First-principles data

BiTa₂Li₃O₉ (P-3m1) / MACE-MPA-0 (machine-learned potential) / heat of formation: -2.2 eV per atom
Sn₂NbZrSb₂ (P4mm) / HSE06 / heat of formation: -0.4 eV per atom
SrHOI (P6₃mc) / MACE-MPA-0 (machine-learned potential) / heat of formation: -2.0 eV per atom
AlCuPt (Imm2) / optPBE-vdW / heat of formation: -0.6 eV per atom
Zn₆S₅Te (Cm) / vdW-DF2 (remark: doubtful: it includes the strain energy of another functional's geometry) / heat of formation: -0.8 eV per atom
Cd₂Ag₂K₂SeS₃ (P1) / vdW-DF3-opt2 (remark: doubtful: it includes the strain energy of another functional's geometry) / heat of formation: -0.7 eV per atom
GaPtBa (P4/nmm) / PBEsol / heat of formation: -0.7 eV per atom
Mo₅Sc (C2/m) / MACE-MPA-0 (machine-learned potential) / heat of formation: 0.0 eV per atom
AgBSiO₄ (I-4) / r2SCAN / heat of formation: -2.2 eV per atom
In3IrAu2 (P4/mmm) / r2SCAN / heat of formation: -0.1 eV per atom
In2GeS (R-3m) / r2SCAN / heat of formation: -0.2 eV per atom
Ga₃InAs₂Sb₂ (R3m) / vdW-DF2 / heat of formation: -0.2 eV per atom
Zr₄Si₄Se₃S (I4mm) / PBEsol / heat of formation: -1.2 eV per atom
RaLi₂GeSe₄ (I-42m) / HSE06 / heat of formation: -1.3 eV per atom
Rh₉Ta₂Zr (P-3m1) / HSE06 / heat of formation: -0.8 eV per atom
In₂Cu₂SSe₃ (C2) / PET-MAD-S 1.6 (machine-learned potential) / heat of formation: -0.6 eV per atom
IrRuO4 (Cmmm), 1 + 1 superlattice / LDA / heat of formation: -1.4 eV per atom
Pt3Ni2Cu (P4/mmm) / vdW-DF-C09 (remark: doubtful: it includes the strain energy of another functional's geometry) / heat of formation: -0.1 eV per atom
HfCdAs₂ (R-3m) / BEEF-vdW / heat of formation: -0.4 eV per atom
HgZr₅ (P4/mmm) / rev-vdW-DF2 / heat of formation: -0.1 eV per atom
Ag4Zn2Al (Cmmm) / OFR2 (remark: doubtful: it includes the strain energy of another functional's geometry) / heat of formation: 0.0 eV per atom
CTiV (P3m1), 1/1 superlattice / r2SCAN / heat of formation: -0.6 eV per atom
Al₃FeTiZr (R3m) / PET-OMat-S (machine-learned potential) / heat of formation: -0.4 eV per atom
PbZr₃O₈ (C222) / HSE06 / heat of formation: -2.8 eV per atom
Ni₂CaSi (P6₃/mmc) / AM05 / heat of formation: -0.5 eV per atom
A15 Mo3Al (Pm-3n) / TM / heat of formation: -0.2 eV per atom
D0a Ni₃Mo / PBEsol / heat of formation: -0.1 eV per atom
V₃TaCN (Cm) / optB88-vdW (remark: doubtful: it includes the strain energy of another functional's geometry) / heat of formation: -0.9 eV per atom
Hg₈S₃Se₅ (R3m) / PET-OMat-S+D3(BJ) (machine-learned potential) / heat of formation: -0.2 eV per atom
Pd₅Sr (P6/mmm) / vdW-DF-cx / heat of formation: -0.3 eV per atom
MgCd₃S₂Se₂ (P3m1) / PBEsol / heat of formation: -0.8 eV per atom
Ag₃Na₂Br₅ (C2/m) / PBEsol / heat of formation: -0.9 eV per atom